At the r2SCAN+rVV10//rev-vdW-DF2 level, the dissociation of adsorbed CH2CO into adsorbed CHCO and H on Cu(111) (remark: not checked against measurements) shows a ΔrE for separately adsorbed species of -0.32 eV.